Simulation summary

ZnSnO2 [Imma]
functional: DFT-LDA
m_e*: 0.25 m_0

2H-silver aluminate, +2.4% equibiaxial strain in (11-20)
functional: HSE06+BSE
median photon energy of the optical transitions: 5.021 eV

Y4BiSb3 [Cmmm], at 4 GPa
functional: PET-OMat-S (machine-learned potential)
V/N: 28 Å^3/atom

CsRbBr2F4 [R-3m]
functional: PET-MAD-S 1.6 (machine-learned potential)
formation energy: -1.9 eV atom⁻¹

Pd2AsTe [P-6m2]
functional: DFT (r2SCAN)
θ_D^el: 196.2 K

Cu2MoO4 [C2/c]
functional: DFT (r2SCAN)
ρ: 4.876 g/cm^3
mean nearest-neighbour distance: 1.796 Å
lattice parameter along the a axis: 8.075 Å
cell length b: 10.03 Å
lattice parameter c: 5.671 Å
interaxial angle β in the conventional cell: 121.6 degrees

Ta4Ir5Sb5 [I-4]
functional: DFT (r2SCAN)
calculated minimum vertical band gap: 1.584 eV

WMoO6, two-dimensional (2D) nanosheet
functional: DFT (r2SCAN)
m_e*: 0.53 m_0

In2Ga3P5 [Cm], -2.4% uniaxial strain along [010]
functional: GFN1-xTB (tight binding)
V/N: 23 Å^3/atom

YSc2Pd3 [P4/mmm], +0.8% equibiaxial strain in (001)
functional: DFT (PBEsol)
density of states within about 0.2 eV of the Fermi energy: 0.671 states/eV per atom
mean in-plane stress (negative in compression): 1.488 GPa

K2SnSeTe [P2_1/m]
functional: hybrid DFT (HSE06)
calculated minimum vertical band gap: 1.575 eV
median photon energy of the optical transitions: 3.857 eV

TiPdZn6 [C2/m]
functional: PET-OMAD-S (machine-learned potential)
B_0: 115 GPa

Ti2RhNiAg2Al2 [F222]
functional: vdW-DF3-opt2
V/N: 15 Å^3/atom

NiAs-type PtBi [P63/mmc]
functional: DFT (PBEsol)
formation energy: -0.3 eV atom⁻¹

FePt2Ni [P2/m]
functional: DFT (r2SCAN)
density of states within about 0.2 eV of the Fermi energy: 0.662 states/eV per atom
⟨v_F⟩: 4.498 10⁵ m/s
spin polarization P close to the Fermi level: -51.14 %
maximum local spin moment: 3.246 μ_B

HfCo2Ni2In3 [P-4m2]
functional: DFT (r2SCAN)
V/N: 15 Å^3/atom

Sr2Ti2SnO8 [C2/m]
functional: SevenNet-0 (machine-learned potential)
V/N: 14 Å^3/atom

Ga5N4P [I-4m2]
functional: WC
density of states within about 0.2 eV of the Fermi energy: 0.045 states/eV per atom

TiRuFeAl [F-43m]
functional: DFT (PBEsol)
lowest zone-center optical phonon frequency (negative if imaginary): 213.5 1/cm

MgLiCuSnSTe3 [P1]
functional: DFT (PBEsol)
hole effective mass m_h* harmonically averaged over directions: 0.452 m_0
median photon energy of the optical transitions: 3.409 eV

Mn2Ga5 [P4/mbm], +1.2% equibiaxial strain in (110)
functional: DFT (r2SCAN)
remark: doubtful
strain energy E_s: 2.581 meV/atom
mean in-plane stress (negative in compression): 2.175 GPa

Rh4CuAl5 [P4/mmm], +2.4% equibiaxial strain in (001)
functional: SOGGA11
strain energy E_s: 12.63 meV/atom
mean in-plane stress (negative in compression): 6.238 GPa

TaMoAsP [Imm2]
functional: PET-OMAD-S (machine-learned potential)
formation energy: -0.7 eV atom⁻¹

C4H9NO2Se [P-1], +0.5% uniaxial deformation along [010]
functional: r²SCAN+D3(BJ)
lattice parameter along the a axis: 5.182 Å
cell length b: 5.491 Å
lattice parameter c: 11.44 Å
ρ: 2.006 g/cm^3
mean nearest-neighbour distance: 1.152 Å
min. Se–1NN distance: 1.467 Å

K2BaPtO4 [I-4m2]
functional: BEEF-vdW
formation energy: -1.5 eV atom⁻¹

V2Pt2Se7Te [P3m1], spins ferromagnetic
functional: r²SCAN+D3(BJ)
V/N: 22 Å^3/atom

CaAuGa6 [P4/mmm], -3% equibiaxial strain in (001)
functional: MACE-MPA-0 (machine-learned potential)
V/N: 20 Å^3/atom

Ta2Sn2S7Se [P3m1]
functional: r²SCAN+rVV10
density of states within about 0.4 eV of the Fermi energy: 0.303 states/eV per atom
isotropic shear modulus μ (Hill approximation): 26.24 GPa
Hill-averaged Young's modulus: 64.81 GPa
c11: 149.7 GPa
c12: 40.00 GPa
c13: 11.29 GPa

YFe2Ge2 [I4/mmm], +2.25% equibiaxial strain in (001), other strain components zero
functional: PBEsol+DMFT
largest screened d-shell local moment in the paramagnetic phase: 0.612 μ_B
largest instantaneous d-shell moment m_inst: 1.842 μ_B
mass enhancement factor: 1.665

3C-silicon carbide, +1% equibiaxial strain in (111)
functional: MEAM (force field)
strain energy E_s: 2.900 meV/atom
mean in-plane stress (negative in compression): 4.438 GPa

Ni3GeS4 [Pc]
functional: DFT (PBEsol)
formation energy: -0.4 eV atom⁻¹

LiZn2ScO4 [Aem2]
functional: rigid-ion Morse (force field)
remark: doubtful: it relaxed to a cell whose proportions differ from the given one's by over 8%
v_t (polycrystal): 2.395 km/s
θ_D^el: 350.4 K